Computed values

formula  space group  case  theory  remark  result
RuBC  Amm2, #38  -  PBEsol  -  density of states within about 0.4 eV of the Fermi level 0.591 states/eV per atom; shear modulus (Hill average) 166.7 GPa; Young's modulus (Hill average) 424.0 GPa; Poisson's ratio (Hill average) 0.272; longitudinal speed of sound in a polycrystal 8.309 km/s; transverse speed of sound in a polycrystal 4.652 km/s
Mg₅Y (101) surface  P4/mmm, #123  film 13.3 angstroms in thickness  r2SCAN  -  surface energy 0.94 J/m²
RuBiAs (001) surface  P2₁/c, #14  film 9.0 angstroms in thickness  r2SCAN+SOC  doubtful: it includes the strain energy of another functional's geometry  surface energy 0.96 J/m²
Ti₆Bi₂N  P-3m1, #164  -  HISS  -  calculated band gap 0.00 eV